DFT results

| Compound | Symmetry | System | Method | Remark | Result |
|---|---|---|---|---|---|
| reactant complex of the gas-phase reaction Ru(dmbd)(CO)2 + Si(NH2)4 → RuH(NHSi(NH2)3)(dmbd)(CO)2 | - | singlet; second reactant: a molecular model of an amino group; surface modeled: silicon nitride; dmbd: 2,3-dimethylbutadiene | r2SCAN-D4//ωB97X-D3(BJ) | not checked against measurements | ΔH(298 K) relative to separated reactants -111.6 kJ mol⁻¹ |
| pristine W(110) | - | reaction [C6H5N3]* + Mo(CO)6 → [C6H5N3]Mo(CO)5* + CO at a full inhibitor layer of benzotriazole (bound by benzotriazole → C6H5N3*; 2.0 per nm²), 1.48 nm² supercell | r2SCAN+rVV10 | - | TS bond length of the reacting Mo–N pair 2.94 Å; TS bond length of the reacting Mo–C pair 2.81 Å |
| gas-phase reaction ZrCl4(thf) → ZrCl4 + THF | - | thf: tetrahydrofuran | a collision-limit estimate on ωB97M(2)//PBE0-D3(BJ) | not checked against measurements | upper limit of log10 k∞ (k∞ in s⁻¹) at 200 °C 7.8; upper limit of log10 k∞ (k∞ in s⁻¹) at 300 °C 9.6; upper limit of log10 k∞ (k∞ in s⁻¹) at 400 °C 10.8 |
| the reaction NH3* → NH2* + H* on Ru(0001) precovered with 7.9 O per nm² | - | 1.02 nm² cell | harmonic transition-state theory on RPBE//rev-vdW-DF2 | - | log10 of the forward rate constant in s⁻¹ at 200 °C -3.8; log10 of the forward rate constant in s⁻¹ at 300 °C -0.8; log10 of the forward rate constant in s⁻¹ at 400 °C 1.4; log10 of the reverse reaction rate per site in s⁻¹ at unit coverages and 300 °C 6.0; log10(reaction probability per collision from the gas) at 300 °C, site blocking by the layer ignored -10.6 |
| vapor-phase conversion of Ru(C6H6) into RuH(C6H6)(CH3O) via CH3OH oxidative addition | - | - | r2SCAN-D4//ωB97X-D3(BJ) (ωB97X-V for some structures) | the same calculation in ωB97M-V missed its lab check on transition metals' reaction enthalpies | ΔH_rxn at 298 K -193.8 kJ mol⁻¹ |
| gaseous FeMe⁺ | - | quintet, cation of: methyliron | ωB97X-D3(BJ) | - | net Hirshfeld charge on the Fe atom 0.93 e; methyl ligand Hirshfeld charge q(Me) 0.07 e; Fe Hirshfeld spin population 3.83; Hirshfeld spin on the Me ligand 0.17 |
| bare TiN(100) slab | - | reaction MoO2Br2 → MoO2Br2* (between the inhibitors) at a full inhibitor layer of aniline (bound by aniline → C6H6N* + ½ H2; 4.5 per nm²), supercell area 1.78 nm², p_gas = 10 Pa | transition-state theory on r2SCAN+rVV10 | not checked against measurements; from a constrained structure, not a true saddle; its electronic state is in doubt; the top may be a constrained point on the way into the layer; with estimated vibrations | Arrhenius activation energy of the reaction from the adsorbed state at 400 °C 0.90 eV; log10 of the attempt frequency for reaction from the adsorbed state in s⁻¹ at 400 °C 12.2; lg(k/s⁻¹) for the reaction starting from the adsorbed state, 400 °C 5.4 |
| low-density amorphous structure of InGaZnO4 at 5.53 grams per cubic centimetre | - | Ga atom (bonded to 4 O; 3.93 Å from the defect) at an O vacancy holding two H (charge 0; as two H on metals; the missing O was bonded to 1 Ga and 2 Zn; nearest metals Zn at 1.7 Å, Ga at 2.2 Å, Zn at 2.6 Å, Zn at 3.3 Å and Ga at 3.7 Å) | r2SCAN | not checked against measurements; a learned potential made the glass; includes a lasting rearrangement of the glass; with the core hole its sign may differ | Ga 1s BE shift (initial state only) vs. mean Ga BE of the defect-free film -0.32 eV; initial-state contribution to the Ga 1s binding energy shift, referenced to the same atom with no defect present -0.46 eV |
| hydroxylated (101) surface of α-cristobalite SiO2, 4.9 OH nm⁻², all single silanols | - | reaction O-SiCl3* + H2O + H2O → O-SiCl2(OH)* + HCl + H2O (co-reactant's ligand exchange; following O-H* + SiCl4 → O-SiCl3* + HCl; the grafted Si is bonded to one O of the surface), 1.63 nm² surface cell | RPBE//r2SCAN+rVV10 | not checked against measurements | pre-reaction co-adsorption energy of both molecules, negative for binding -0.71 eV; energy of reaction between isolated reactants and isolated products -0.11 eV; ΔE_rxn from the separated reactants to the separated products, at the most favourable site found -0.33 eV; reaction energy from separated reactants to adsorbed products, before desorption -0.40 eV; combined desorption energy of both gas-phase products 0.29 eV |
| the gas-phase dissociation GeBr2I2 → GeBr2I + I | - | - | r2SCAN-D4//ωB97X-D3(BJ) | not checked against measurements | bond strength (BDE, 0 K) 2.25 eV |
| CoI2* → CoI* + I* on the Si-terminated CoSi2(111) surface | - | - | harmonic transition-state theory on rev-vdW-DF2 | this method missed its lab check on barriers | log10 of the forward rate constant in s⁻¹ at 200 °C 8.3; log10 of the forward rate constant in s⁻¹ at 300 °C 9.0; log10 of the forward rate constant in s⁻¹ at 400 °C 9.5; log10 of the reverse reaction rate per site in s⁻¹ at unit coverages and 300 °C 8.6 |
| rupture of the silicon–carbon bond of the low-k organosilicate model compound SiF3-CH3 by the OH⁻ anion in an aqueous medium | - | no further explicit waters, etchant at 1 mol/L, associative path | LC-ωPBE-D3(BJ)/SMD//B3LYP-D4 | this method missed its lab check; with so few waters the separated reactants lie too high, so the etchant seems too reactive | relative Gibbs energy of the pre-reactive complex (25 °C, separated reactants as zero) 20.2 kJ mol⁻¹; Gibbs free energy change at 25 °C from the separated reactants to transition state 1 (Si-O bond-forming step) 29.3 kJ mol⁻¹; ΔGIM relative to the sum of the isolated reactants (adduct intermediate, T = 25 °C) -100.1 kJ mol⁻¹; ΔG of TS2 vs. separated reactants (Si–C cleavage + H transfer, 25 °C) 56.6 kJ mol⁻¹; G_rel of the product complex (25 °C, reference: infinitely separated reactants) -154.5 kJ mol⁻¹ |
| N on O's site in amorphous In-Ga-Zn oxide (In:Ga:Zn = 1:1:2) | - | at an O site originally bonded to Zn at 1.94 Å, Zn at 2.00 Å, In at 2.12 Å, Ga at 2.14 Å | HISS | a learned potential made the glass; not checked against measurements, and a related check on crystals missed; one site in one model | (+1/-1) thermodynamic transition level below the conduction band edge 1.75 eV; (+1/-1) thermodynamic transition level above the valence band edge 1.72 eV |
| the aqueous cleavage of the Si-O bond of SiH(OH)2-OSiH3 (a cluster model of hydrogen silsesquioxane) by H3PO4 | - | 3 further explicit waters, etchant at 1 mol/L, associative path | ωB97M-V/SMD//B3LYP-D4 | this method missed its lab check | gas-phase electronic component of the free-energy barrier at 25 °C -74.2 kJ mol⁻¹; continuum solvation component of the Gibbs free energy barrier at 25 °C 81.7 kJ mol⁻¹; ZPE part of the Gibbs barrier (25 °C) 3.6 kJ mol⁻¹; thermal enthalpy component of the free energy barrier at 25 °C -6.1 kJ mol⁻¹; entropy term (-TΔS) of the free energy barrier at 25 °C 66.2 kJ mol⁻¹ |
| diamond cubic Si | Fd-3m, no. 227 | carbon–arsenic defect pair (C_i–As_Si), charge 0, spin 1/2, about Cs symmetry, nucleus: Si with 3 Si at 2.31 to 2.37 Å and 1 As at 2.34 Å, 3.36 Å from the atom with the most spin, mean of 2 alike | PBEsol on HSE06 geometries | sensitive to the k-mesh | atomic spin population (Voronoi partitioning) 0.029 electrons |
| *(CH3)3CN + *O → *CH3C(CH2)(CH3)N + *OH on Mo(321) | - | - | r2SCAN+rVV10//rev-vdW-DF2 | the same calculation in rev-vdW-DF2 missed its lab check | ETS − EIS, with the reactants adsorbed separately as the initial state 1.40 eV |
| reactant complex of the gas-phase oxidative addition Rh(acac)(CO) + NH3 → RhH(acac)(NH2)(CO) | - | singlet; acac: acetylacetonate | r2SCAN-D4//ωB97X-D3(BJ) | not checked against measurements | ΔH(298 K) relative to separated reactants -165.9 kJ mol⁻¹ |
| YF3(010) | - | reaction YH2* + F* → Y vacancy + YH2F(g) at a top Y atom (originally bonded to 8 F), 1.66 nm² cell | HSE06-D3(BJ)//r2SCAN+rVV10 | not checked against measurements | energy to desorb the etch product 6.20 eV |
| a 2-atom Ru cluster on Ti(0001) | - | lowest form found, unreacted with the surface | PBEsol | the same calculation in r2SCAN+rVV10 missed its lab check; includes a change of the slab's own moment; the program warned about an electronic state; the slab's magnetism may be an artefact | per-atom dissociation energy of the supported cluster into isolated adatoms -0.08 eV; energy cost of splitting off one atom as an isolated adatom -0.15 eV; E_f/atom, referenced to the bulk metal -0.12 eV; E_bind per atom, free-atom reference (positive = stable) 7.89 eV |
| SiBrCl3* → SiCl3* + Br* on the Si-terminated Mo3Si(110) surface | - | - | harmonic transition-state theory on rev-vdW-DF2 | this method missed its lab check on barriers; DFT didn't follow the whole path | log10 of the reverse reaction rate per site in s⁻¹ at unit coverages and 300 °C -1.1; log10 γ at 300 °C, γ = reaction probability per gas-surface collision -1.5 |
| substitutional Ti atom in the top layer of Cu(100) | - | - | rev-vdW-DF2 | this method missed its lab check on pure metals; magnetic, but relaxed without spin | substitution energy E_sub (Ti on the Cu site, elemental solid reference states) 0.58 eV; segregation energy E_seg with respect to the same type of site at a depth of 5.4 Å (negative if this site is favoured) 0.51 eV |
| Si0.5Ge0.5(100)-(2×1) bearing one H on each dimer atom, following adsorption of 2.4 HCl per square nanometre | - | 1.23 nm² surface cell | r2SCAN+rVV10 | a rebuilt layer, which a real surface needn't reach; one random arrangement of the alloy | mean net atomic charge (Bader) before modification, surface Ge that gains 1 added H neighbours 0.14 e; final-state mean Bader charge of surface germanium bonded to 1 added H 0.53 e; mean length of the intact back bonds to Ge, Si before the modification (surface Ge bonded to 1 H of the added atoms) 2.424 Å; mean length of the intact back bonds to Ge, Si after the modification (surface Ge bonded to 1 H of the added atoms) 2.397 Å |
| the gas-phase ion-pair formation e⁻ + ReO2Cl3 → ReOCl3⁺ + O⁻ + e⁻ | - | - | B2GP-PLYP-D3(BJ)//ωB97X-D3(BJ) | not checked against measurements | thermodynamic threshold energy at 0 K 12.18 eV |
| gaseous SiH2(vinyl) | - | name: dihydrido(vinyl)silicon | ωB97M-V//ωB97X-D3(BJ) | - | ΔE_relax (cation, neutral geometry → cation geometry) -0.75 eV; ΔE for anion relaxation from the neutral equilibrium structure -0.45 eV |